Simulation summary

When the recoil ejection of Si from the surface of (111)-oriented Si slab with one Si-H bond per top atom, to which 1.7 HF per nm² is then added (kick along the outward normal to the Si atom and not to its ligands, which has 1 Si-Si, 2 Si-F and 1 Si-H bonds to the surface or its ligands and lies 0.65 Å below the highest atom, 1.15 nm² cell at 0 K) is calculated with r²SCAN+rVV10 on r²SCAN geometries (remark: the same calculation in r2SCAN missed its lab check on differences between elements' cohesive energies), the frozen-geometry removal energy E_rem of neutral Si is 15.43 eV.
We ran PBEsol on r²SCAN geometries on the recoil ejection of O from the surface of α-quartz SiO2(10-10) with 7.6 vicinal silanols per nm² (kick along the outward normal to the O atom, which has 2 O-Si bonds to the surface and lies 1.12 Å below the highest atom, 1.31 nm² cell at 0 K) (remark: not checked against measurements) and found that its frozen-geometry removal energy E_rem of neutral O is 9.64 eV.
When the recoil ejection of Cl from the surface of reconstructed m-HfO2(001) (initially bare) with 2.8 per nm² of O→2 Cl substitutions (chlorine at a depth of 2.26 Å from the slab's highest atom, attached through 3 Cl–Hf bonds, recoiling perpendicularly outward, 0 K, 1.06 nm² cell) is calculated with PBEsol on r²SCAN geometries (remark: not checked against measurements), the frozen-geometry removal energy E_rem of neutral Cl is 5.82 eV.
We ran RPBE on r²SCAN geometries on the recoil ejection of F from the surface of (110)-oriented aluminum with 8.9 × 10¹⁴ fluorine atoms/cm² added to its bare surface (outward normal impulse on an outermost fluorine atom bound to 1 surface aluminum atom, 0.90 nm² simulation cell at 0 K) (remark: the same calculation in r2SCAN missed its lab check on differences between elements' cohesive energies) and found that its frozen-geometry removal energy E_rem of neutral F is 6.82 eV.
When the recoil ejection of RuCl from the surface of initially bare Ru(0001), then modified (added Cl: 5.3 per nm²) (kick along the outward normal to the group fragment of 1 Ru and 1 Cl as a whole with ligands that it shared with its neighbours, which has 9 Ru-Ru and 2 Cl-Ru bonds to the surface and whose Ru lies 1.96 Å below the highest atom, 0.76 nm² cell at 0 K) is calculated with PBEsol on r²SCAN geometries (remark: the same calculation in r2SCAN missed its lab check on differences between elements' cohesive energies), the frozen-atom removal energy (to take neutral fragment of 1 Ru and 1 Cl far away with every atom frozen) is 10.13 eV.
When the recoil ejection of F from the surface of single layer of MoS2, modified by S→F substitution at 1.4 per nm² (fluorine at a depth of 0.27 Å from the slab's highest atom, attached through 3 F–Mo bonds, recoiling perpendicularly outward, 0 K, 1.40 nm² cell) is calculated with r²SCAN (remark: not checked against measurements), the frozen-geometry removal energy E_rem of neutral F is 4.54 eV.
When the recoil ejection of SiO2 from the surface of Si0.5Ge0.5(100)-(2×1), with one H on each dimer atom, then modified (added O: 1.6 per nm²) (kick along the outward normal to the group SiO2 as a whole with ligands that it shared with its neighbours, which has 1 Si-Si, 1 Si-Ge and 2 O-Si bonds to the surface and whose Si lies 2.70 Å below the highest atom, 1.22 nm² cell at 0 K) is calculated with HSE06 on r²SCAN geometries (remark: not checked against measurements), the frozen-geometry removal energy E_rem of neutral SiO2 is 11.89 eV.